Computed values

According to DD-PBE0 on r2SCAN+rVV10 geometries, a (100) superlattice of rutile TiO2 and ZrO2 (3 and 1 cation planes in turn, stress-free, space group P2) (remark: not checked against measurements) has a calculated bandgap of 3.5 eV.